Simulation summary

amorphous SiOCN network in which 11% of the atoms are hydrogen (simulation cell Si40O40N18C10H14), reaction Si-N + CH3OH → Si-OCH3 + H-N of one molecule with one Si-N bond, for a single 1.74 Å bond selected for its low transition-state energy, attacked Si coordinated by 1 O and 3 N, leaving N by 3 Si at 110° and 115° to that bond by r²SCAN+rVV10 (remark: the glass is a bond-switching model; the attacked bond doesn't fully break) => zero-point correction to ETS, with the free gas and the empty glass as reference -0.07 eV, ΔE_ZPE for the reaction (starting from the free gas and the empty glass) 0.06 eV
Nb2O5 in non-crystalline form, reaction Nb-O + NH3 → Nb-NH2 + H-O of one molecule with one Nb-O bond, for one representative 2 Å Nb–O bond, attacked Nb coordinated by 6 O, leaving O by 2 Nb, Nb–O–Nb angle 148° by r²SCAN+rVV10 (remark: a learned potential made the glass; other bonds change too; the attacked bond doesn't fully break) => zero-point correction to ETS, with the free gas and the empty glass as reference 0.01 eV, ΔE_ZPE for the reaction (starting from the free gas and the empty glass) 0.14 eV
Zr2Al2O7 in non-crystalline form, reaction Zr-O + H2 → Zr-H + H-O of one molecule with one Zr-O bond, one 2.12 Å bond, chosen for its low-lying saddle point, between the attacked Zr (bonded to 6 O) and the leaving O (bonded to 2 Al and 1 Zr, at 108° and 130° to the bond) by r²SCAN+rVV10 (remark: a learned potential made the glass; rough, as the saddle's unstable mode wasn't resolved; the attacked bond doesn't fully break) => zero-point correction to ETS, with the free gas and the empty glass as reference 0.12 eV
silicon (100)-(2×1) surface, dimer dangling bonds each saturated by one H, reaction Si-H* + Mn(EtCp)2 → Si-Mn(EtCp)* + EtCpH (ligand exchange on a hydrogen-ended surface), surface cell area 1.18 nm² by r²SCAN+rVV10 (remark: its electronic state is in doubt; the gas's spin state is unsure; the saddle covers only a later part of the step) => ZPE(TS) − ZPE(separated reactants) 0.04 eV
amorphous HfAl2O5, reaction Hf-O + H2 → Hf-H + H-O of one molecule with one Hf-O bond, at one 2.11 Å bond picked as typical, with the attacked Hf bonded to 7 O, and the leaving O to 2 Al and 1 Hf at angles of 100° and 101° to the bond by r²SCAN+rVV10 (remark: a learned potential made the glass; other bonds change too; the attacked bond doesn't fully break) => zero-point correction to ETS, with the free gas and the empty glass as reference 0.19 eV, ΔE_ZPE for the reaction (starting from the free gas and the empty glass) 0.27 eV
Ta2O5 in non-crystalline form, reaction Ta-O + CH3OH → Ta-OCH3 + H-O of one molecule with one Ta-O bond, one site selected for a low-lying transition state and product, d(Ta–O) = 1.97 Å, ∠Ta–O–Ta = 171°, attacked Ta with 6 O neighbors, leaving O with 2 Ta by r²SCAN+rVV10 (remark: a learned potential made the glass; other bonds change too; the attacked bond doesn't fully break) => zero-point correction to ETS, with the free gas and the empty glass as reference 0.00 eV, ΔE_ZPE for the reaction (starting from the free gas and the empty glass) 0.11 eV
Zn2SiO4 in non-crystalline form, reaction Si-O + CH3OH → Si-OCH3 + H-O of one molecule with one Si-O bond, attack on Si with 4 O ligands, at one bond of length 1.58 Å selected for a low TS, leaving O attached to 1 Si and 1 Zn at 136° relative to the bond by r²SCAN+rVV10 (remark: a learned potential made the glass; other bonds change too; rough, as the saddle's unstable mode wasn't resolved; the attacked bond doesn't fully break; a higher saddle may lie on the way; counted from a lower form of the glass) => zero-point correction to ETS, with the free gas and the empty glass as reference 0.05 eV
amorphous SiO2 surface with OSiMe3 and OH coverages of 2.1 and 2.1 nm⁻², respectively, etch step (*O)3Si(OH) + HF(g) + NH3(g) → (*O)2SiF(OH) + *OH + NH3(g) (HF breaking the Si-O back bond, with NH3 as the proton's relay), initial d(Si-O) = 1.60, 1.61, 1.62, 1.65 Å at the reacting Si, 1.61 Å bond broken, cell area 1.45 nm² by r²SCAN+rVV10 (remark: one patch of a glass that a learned potential made; one site of one small amorphous model) => ΔZPE (separated reactants → TS) 0.18 eV, ΔZPE of reaction (isolated reactants to isolated products) 0.12 eV
GeO2 in non-crystalline form, reaction Ge-O + HBr → Ge-Br + H-O of one molecule with one Ge-O bond, for one representative 1.76 Å Ge–O bond, attacked Ge coordinated by 4 O, leaving O by 2 Ge, Ge–O–Ge angle 116° by r²SCAN+rVV10 (remark: a learned potential made the glass; the highest of 2 saddles; rough, as the saddle's unstable mode wasn't resolved; the attacked bond doesn't fully break) => zero-point correction to ETS, with the free gas and the empty glass as reference 0.13 eV
GeSe2 in non-crystalline form, reaction Ge-Se + NH3 → Ge-NH2 + H-Se of one molecule with one Ge-Se bond, for one representative 2.35 Å Ge–Se bond, attacked Ge coordinated by 4 Se, leaving Se by 2 Ge, Ge–Se–Ge angle 107° by r²SCAN+rVV10 (remark: a learned potential made the glass; the highest of 2 saddles) => zero-point correction to ETS, with the free gas and the empty glass as reference -0.05 eV
a-ZrSiO4, reaction Zr-O + NH3 → Zr-NH2 + H-O of one molecule with one Zr-O bond, one representative bond of length 2.24 Å between the attacked Zr (bound to 6 O) and the departing O (bound to 1 Si and 2 Zr, at 106° and 129° to the bond) by r²SCAN+rVV10 (remark: a learned potential made the glass; other bonds change too; the attacked bond doesn't fully break) => zero-point correction to ETS, with the free gas and the empty glass as reference 0.09 eV, ΔE_ZPE for the reaction (starting from the free gas and the empty glass) 0.10 eV
amorphous Si3N4 slab bearing 4.3 NH2 and 4.3 NH per square nanometer of surface, etch step (*N)2SiF2 + HF(g) → (*N)SiF3 + *NH (HF breaking the Si-N back bond, with a neighbouring group of the surface as the proton's relay; once the site has reacted with 1 HF), at the Si atom initially bonded to two F (1.59, 1.61 Å) and two N (1.73, 1.75 Å), 1.73 Å bond cleaved, 1.16 nm² surface cell by r²SCAN+rVV10 (remark: one patch of a glass that a learned potential made; one site of one small amorphous model; the surface is metastable, as it has a lower form) => ΔZPE (separated reactants → TS) 0.04 eV
InGaZnO4 in non-crystalline form, reaction In-O + NH3 → In-NH2 + H-O of one molecule with one In-O bond, indium–oxygen bond of 2.13 Å taken as representative, attacked indium with 5 O neighbours, leaving oxygen bonded to 1 Ga, 2 Zn and 1 In at 110°, 114° and 116° to the bond by r²SCAN+rVV10 (remark: a learned potential made the glass; other bonds change too; rough, as the saddle's unstable mode wasn't resolved) => zero-point correction to ETS, with the free gas and the empty glass as reference 0.05 eV
amorphous sp² network of BN, reaction B-N + HBr → B-Br + H-N of one molecule with one B-N bond, attack on B bonded to 3 N, cleaving one typical 1.48 Å bond to N that links 3 B, at 105° and 108° to that bond by r²SCAN+rVV10 (remark: the glass is a bond-switching model; the highest of 3 saddles; rough, as the saddle's unstable mode wasn't resolved) => zero-point correction to ETS, with the free gas and the empty glass as reference 0.13 eV
pristine InP(110) surface, etch step COF2(g) → COF (on 1 P) + F (on 1 In) (COF2 breaking its C-F bond), surface unit cell of 1.47 nm² by r²SCAN+rVV10 (remark: the saddle covers only a later part of the step) => ΔZPE of the transition state relative to the separated reactants -0.03 eV
ZrO2 in non-crystalline form, reaction Zr-O + H2S → Zr-SH + H-O of one molecule with one Zr-O bond, one bond chosen for a low-lying TS, d(Zr–O) = 2.01 Å, ∠Zr–O–Zr = 99° and 151° from this bond, 6 O on the attacked Zr, 3 Zr on the leaving O by r²SCAN+rVV10 (remark: a learned potential made the glass; other bonds change too; the highest of 2 saddles; the attacked bond doesn't fully break; a higher saddle may lie on the way) => zero-point correction to ETS, with the free gas and the empty glass as reference 0.08 eV
GeSe in non-crystalline form, reaction Ge-Ge + NH3 → Ge-NH2 + H-Ge of one molecule with one Ge-Ge bond, bond length 2.6 Å at one typical site, Ge under attack bonded to 3 Se and 1 Ge, leaving Ge to 2 Se and 1 Ge, inclined 94° and 103° to the bond by r²SCAN+rVV10 (remark: a learned potential made the glass; the attacked bond doesn't fully break) => zero-point correction to ETS, with the free gas and the empty glass as reference -0.07 eV, ΔE_ZPE for the reaction (starting from the free gas and the empty glass) -0.02 eV
amorphous GeS2, reaction Ge-S + NH3 → Ge-NH2 + H-S of one molecule with one Ge-S bond, at one 2.22 Å bond picked as typical, with the attacked Ge bonded to 4 S, and the leaving S to 2 Ge at an angle of 100° to the bond by r²SCAN+rVV10 (remark: a learned potential made the glass; other bonds change too; the highest of 2 saddles) => zero-point correction to ETS, with the free gas and the empty glass as reference 0.09 eV
bare GaN(10-10) slab with one Si replacing the nearest like top-layer atom that is not bonded to the active site, reaction NH3(g) → NH2* + H* (dissociative adsorption; NH2 goes to the Ga atom and H to the N atom) at two bonded surface atoms (bare Ga and bare N), surface cell area 1.32 nm² by r²SCAN+rVV10 => ZPE(TS) − ZPE(separated reactants) -0.02 eV, ZPE correction to the reaction energy, separated reactants → product 0.08 eV
BPSG (Si28B6P4O75 model, Si:B:P = 14:3:2), reaction Si-O + HBr → Si-Br + H-O of one molecule with one Si-O bond, for one representative 1.61 Å Si–O bond, attacked Si coordinated by 4 O, leaving O by 2 Si, Si–O–Si angle 150° by r²SCAN+rVV10 (remark: the glass is a bond-switching model; rough, as the saddle's unstable mode wasn't resolved) => zero-point correction to ETS, with the free gas and the empty glass as reference 0.12 eV